Computed values

When an In atom (bonded to 6 O; 2.99 Å from the defect) at interstitial H (charge -1; as a hydroxyl; nearest metals Ga at 2.4 Å, Ga at 2.4 Å, In at 3.0 Å, In at 3.0 Å and Zn at 3.3 Å) in amorphous indium gallium zinc oxide with an atomic ratio of In:Ga:Zn = 3:1:1 is calculated with r2SCAN (remark: not checked against measurements; a learned potential made the glass; metals trap two of the electrons, and in HSE06 such forms are almost never as stable as charge +1; includes a lasting rearrangement of the glass; without the cell's charged background, about 0.2 eV higher per unit of positive charge; with the core hole its sign may differ), the In 1s binding energy shift in the initial-state approximation, relative to the In mean in the pristine film is -0.07 eV and the ΔEB(In 1s, initial state) with respect to the same site in the defect-free cell is -0.13 eV. We ran LAK on r2SCAN geometries on an H atom (of a hydroxyl; nearest O at 0.979 and 2.02 Å; its O has In at 2.18 Å (which has 6 O), Ga at 2.24 Å (6 O), In at 2.25 Å (6 O)) at interstitial H (charge +1; as a hydroxyl; nearest metals Ga at 2.6 Å, In at 2.7 Å, In at 2.8 Å, In at 2.8 Å and Ga at 3.1 Å) in a-InGaO (In:Ga = 2:1) (remark: such values missed their lab check, which had only other elements; a learned potential made the glass) and found that its electric quadrupole coupling constant C_Q of the ²H nucleus is 0.252 MHz and its quadrupole asymmetry parameter η is 0.03. We ran HSE06 on a cobalt interstitial defect in Si (charge 0, spin 1/2, about D3d symmetry, nucleus: Si with 4 Si at 2.35 to 2.36 Å, 7.05 Å from the atom with the most spin, mean of 12 alike) (remark: not HSE06's ground state; the isotropic part lacks core polarization) and found that its isotropic ²⁹Si hyperfine parameter A_iso is 1.06 MHz and its ²⁹Si anisotropic HFCC A_aniso (A∥ = A_iso + 2A_aniso) is -0.07 MHz. When a C atom (bonded to 3 H and In; one of 3 alike) of intact adsorbed InMe3 on non-crystalline Si₂N₂O with 1.7 NH₂, 3.4 OH and 3.4 NH terminations per nm² (adsorbed at a surface density of 0.85 × 10¹⁴ per cm²) is calculated with HSE06 ΔSCF on r2SCAN+rVV10 geometries (remark: not checked against measurements; one small patch, and a learned potential made the glass; the surface is metastable, as it has a lower form), the C 1s binding energy shift with respect to C bound to 3 H and one In in gaseous trimethylindium is -1.20 eV. When phosphorus on the nitrogen site complexed with a native nitrogen interstitial in GaN (gallium nitride) (charge -1, C1 symmetry, local vibrational mode: the 2nd highest of 3 found about its light atoms, in a phonon gap) is calculated with RPBE at r2SCAN's lattice (remark: its lab check passed, but had no case like this), the ω_harm is 387 cm-1. We ran r2SCAN on r2SCAN+rVV10 geometries on the reaction Si-C + H2S → Si-SH + H-C of one molecule with one Si-C bond in CH₂-bridged OSG (SiCOH) with CH₂ at 25% of the bridging sites (modeled as Si₃₂C₁₆O₄₈H₃₂) (scissile bond of 1.9 Å chosen to give a low-energy product, attacked Si center bearing 1 O and 3 C, departing C bearing 2 H and 2 Si, angled 108°, 109° and 117° from that bond) (remark: not checked against measurements; the glass is a bond-switching model) and found that its insertion energy of the intact molecule from the gas phase to a site beside the bond in the empty glass is 0.18 eV. We ran HSE06//r2SCAN+rVV10 on tetragonal SrTiO₃(001) (SrO termination), clean at the outset, after O→F exchange of 7.4 O per nm² with 2 F per O removed (periodic surface cell, 1.21 nm² in area) (remark: a rebuilt layer, which a real surface needn't reach) and found that its E_vac(modified) − E_vac(unmodified), each relative to the potential deep in the slab is 2.92 eV. We ran HSE06 on carbon on the oxygen site with added hydrogen near the interface of a-HfO₂ on a-InGa₃Zn₂O₈ (within non-crystalline InGa₃Zn₂O₈, 1.9 Å from interface no. 1) (remark: one site in one model; includes a wider rearrangement of the stack; a lower state of another sort isn't counted; its depth differs with its charge; not checked against measurements) and found that its H binding energy at fixed charge state q = +3 (free-atom reference, positive = bound) is 2.62 eV. We ran r2SCAN+rVV10 on the band of the skeletal bend at N bonded to two C and two Ir (mixed with the skeletal bend at Ir bonded to 9 Ir and N; antisymmetric Ir-N stretch of N bonded to two C and two Ir; the 2nd highest in wavenumber of 3 such; one mode per cell) at the reacting site after the step Hf(NMe2)4 → Hf(NMe2)3* + NMe2* on clean Ir(111) (computational cell 1.0 nm² in area) (remark: not checked against measurements; the product may have lower forms) and found that its absolute IR intensity A per cell (E-field perpendicular to the surface) is 0.0 km/mol. We ran HSE06 on germanium on the aluminum site complexed with zinc on the aluminum site in corundum (Al₂O₃) (lowest formation energy configuration for each q) (remark: the pair may not be bound; not checked against measurements) and found that its lowest diagonal component of the elastic dipole tensor in its principal axes, for charge state -2 and a Fermi level at the valence band edge (positive if it swells the crystal) is 11.9 eV, its intermediate principal double-force moment of the defect (elastic dipole, positive = expansive), charge -2, Fermi level at the top of the valence band is 37.7 eV and its elastic dipole tensor, max. principal value (q = -2, EF at VBM, > 0 for expansion) is 42.0 eV. When a free-standing (001) film of 6 cation layers cut from polar orthorhombic (Pca21) ZrO2 (polar axis c, 1×2 cell, with 3 × (F⁻ added on the positive face and O replaced by F on the negative face) per 53 Å² cell) is calculated with PBEsol on r2SCAN+rVV10 geometries (remark: not checked against measurements; it may have no barrier to the lower form; only metastable), the vacuum level difference between the polar faces (positive minus negative) is -0.30 eV. We ran r2SCAN+rVV10 on rev-vdW-DF2 geometries on an ordered monolayer of the aminosilane C16H34F3NSi (O-H* + R-SiMe2(NMe2) → O-SiMe2R* + HNMe2, R = 12,12,12-trifluorododecyl) on 4H-SiC(0001), with one OH on each top Si atom (3.05 molecules per nm², 1 per cell) (remark: not checked against measurements; on the hexagonally stacked one of this polytype's two terraces; the reference surface relaxed to a lower form) and found that its energy change per molecule on reaction of the gas with the uncoated surface (negative if energy is released) is -0.99 eV.